Simulation summary

* Hg0.6875Cd0.3125Te/Cd0.75Mg0.25Te on CdTe(001): HSE06+SOC CBO (Cd₀.₇₅Mg₀.₂₅Te relative to Hg₀.₆₈₇₅Cd₀.₃₁₂₅Te) 1.05 eV, VBO (Hg₀.₆₈₇₅Cd₀.₃₁₂₅Te relative to Cd₀.₇₅Mg₀.₂₅Te) 0.485 eV, theoretical E_g(Hg₀.₆₈₇₅Cd₀.₃₁₂₅Te) 0.105 eV, theoretical E_g(Cd₀.₇₅Mg₀.₂₅Te) 1.64 eV
* In0.3125Ga0.6875As0.3125Sb0.6875/In0.1875Al0.8125As on InP(001): HSE06+SOC CBO (In₀.₁₈₇₅Al₀.₈₁₂₅As relative to In₀.₃₁₂₅Ga₀.₆₈₇₅As₀.₃₁₂₅Sb₀.₆₈₇₅) 0.314 eV, VBO (In₀.₃₁₂₅Ga₀.₆₈₇₅As₀.₃₁₂₅Sb₀.₆₈₇₅ relative to In₀.₁₈₇₅Al₀.₈₁₂₅As) 1.09 eV, theoretical E_g(In₀.₁₈₇₅Al₀.₈₁₂₅As) 1.75 eV